DFT results

Na$_3$TaNb$_2$O$_9$ (space group No. 38)
functional: r²SCAN
volume: 12.4 Å³ per atom

ordered In$_{0.2}$Ga$_{0.6}$Al$_{0.2}$P (space group No. 160)
functional: r²SCAN
formation energy: -0.51 eV per atom

KCrS$_2$ (space group No. 166), (11-20) facet, thickness t = 5.4 Å
functional: r²SCAN
mean distance to the nearest neighbour: 2.503 Å
distance between the film's outermost nuclei: 4.759 Å
shortest distance between two atoms: 2.240 Å

Ge3SiO8 (space group C2/m), neutral Si-on-Ge antisite (site 2 of 2), 36-atom cell, from the pure elements
functional: PET-MAD-S 1.6 (machine-learned potential)
formation energy: -3.02 eV

CrB2, (11-20) film, about 7 Å thick, with V for the outermost Cr
functional: GGA-PBEsol
density of states within about 0.2 eV of the Fermi level: 0.665 states/eV per atom
spin polarisation near the Fermi level: 11.08 %
largest spin moment on one atom: 0.455 μB

CuAu-ordered GaAlAs2 (space group P-4m2)
functional: r²SCAN
highest zone-centre vibration of the computed cell: 374.6 cm⁻¹

Si$_2$CO$_2$, Ga-for-Si substitution in a sheet, 1-in-8 replacement
functional: PBE+D3(BJ)
remark: doubtful: it includes the strain energy of another functional's geometry
substitution energy: 3.06 eV

LaCu$_2$Si$_2$ (space group No. 139), (100) facet, thickness t = 4.1 Å
functional: r²SCAN
remark: doubtful: it includes the strain energy of another functional's geometry
surface energy: 1.49 J/m²